Simulation summary

CaAg2GeS4 (I222) by SevenNet-0 (machine-learned potential) -> K_0 34 GPa
NbPt3 (Pm-3m) by LDA -> density of states N(E) averaged over approximately E_F ± 0.2 eV 1.312 states/eV per atom, average electron speed at the Fermi level 2.622 10⁵ m/s, G_H 95.84 GPa, Young's modulus (Voigt–Reuss–Hill average) 259.1 GPa, elastic stiffness c11 400.1 GPa, elastic stiffness c12 237.8 GPa
SrMg2AuGa (I4mm) by r²SCAN -> cell volume per atom 23.9 Å³/atom
ZnCd3S2Se2 (R3m) by GGA-PBEsol -> density of states N(E) averaged over approximately E_F ± 0.2 eV 0.190 states/eV per atom
TaMo3 (Immm) by HSE -> lowest optical phonon frequency at Γ (imaginary shown as negative) 168.9 cm^-1
Ba2RuRhPb2 (P-4m2) by AM05+SOC -> density of states N(E) averaged over approximately E_F ± 0.2 eV 0.784 states/eV per atom
Ca4La2AlInO2 (I4/mmm) by MACE-MPA-0 (machine-learned potential) (remark: without LO-TO splitting) -> highest-frequency Γ mode without LO–TO splitting 267 cm^-1
In2AlN3 (Pm) by HSE -> density ρ 6.078 g/cc, avg. NN distance r_NN 1.998 Å, a-axis lattice constant 5.860 Å, unit-cell edge length b 3.364 Å, lattice constant c 8.278 Å, β (conventional cell) 90.23 degrees
ScInAl2N4 (P-4m2), external pressure of 15 GPa by PET-OMat-S+D3(BJ) (machine-learned potential) -> cell volume per atom 11.6 Å³/atom
Mg2LaHgP3 (P63/mmc), under uniaxial strain of +2.4% in the [11-20] direction, other dimensions fixed by CHGNet 0.3.0 (machine-learned potential) -> energy relative to the unstrained structure 4.208 meV atom⁻¹, uniaxial tensile stress (negative in compression) 2.306 GPa
Mg3Hf4Zr2 (P-1), external pressure of 4 GPa by r²SCAN -> cell volume per atom 21.8 Å³/atom
MnFeAl2 (P4/mmm), +1% biaxial strain in the (100) plane by r²SCAN -> density of states N(E) averaged over approximately E_F ± 0.2 eV 0.624 states/eV per atom, average electron speed at the Fermi level 4.053 10⁵ m/s, spin polarization ratio near the Fermi energy -46.99 %, maximum atom-resolved spin moment 3.492 Bohr magnetons, energy relative to the unstrained structure 6.101 meV atom⁻¹, average in-plane stress (tensile positive) 5.827 GPa
KLiSnS2 (C2/m) by DD-PBE0 -> computed electronic band gap 2.93 eV
In4AlSb5 (I-4) by r2SCAN+D3(BJ) -> computed electronic band gap 0.52 eV
Li2AgPO4 (I-42m) by v2-sregTM (remark: doubtful) -> hole effective mass (harmonic mean over directions) 1.580 m0
CsPdCl3 (C2/m) by HSE -> computed direct band gap 3.219 eV
RhAl7 (P4/mmm) by PET-OMat-S (machine-learned potential) -> elastic stiffness c44 26.43 GPa, isotropic Poisson ratio (VRH) 0.306, polycrystalline longitudinal sound velocity 5.330 km s⁻¹, polycrystalline transverse sound velocity 2.819 km s⁻¹, Debye temperature from elastic constants 376.2 K
V4N2AsSb (P-6m2), same cell size and shape as Ti4N2AsSb by HSE03 -> density of states N(E) averaged over approximately E_F ± 0.2 eV 0.795 states/eV per atom
MgScTi (P4/nmm) by GGA-PBEsol -> K_0 61 GPa
Mo2Pt3Ag3 (Amm2) by MACE-MPA-0 (machine-learned potential) -> K_0 136 GPa
Cd5SeTe4 (R3m), -3% biaxial strain in the (0001) plane by PET-OMat-S (machine-learned potential) -> energy relative to the unstrained structure 13.45 meV atom⁻¹, average in-plane stress (tensile positive) -2.106 GPa
LuInSe2 (R3m) by r2SCAN0 -> computed electronic band gap 1.80 eV
MnCo2CuN (P4/mmm) by PET-OMat-S (machine-learned potential) (remark: without LO-TO splitting) -> highest-frequency Γ mode without LO–TO splitting 607 cm^-1
Cs2SrMg2S4 (C2/m) by r²SCAN -> E_f -1.78 eV per atom